Al$_{6}$Cu$_{2}$RuW in Amm2, (010)-oriented surface, 4.3-Å-thick slab by hybrid DFT (HSE06) => calculated band gap 0.00 eV
Ti$_{2}$CoS$_{4}$ in C2/m, (001)-oriented surface, 5.1-Å-thick slab by HISS => calculated band gap 0.00 eV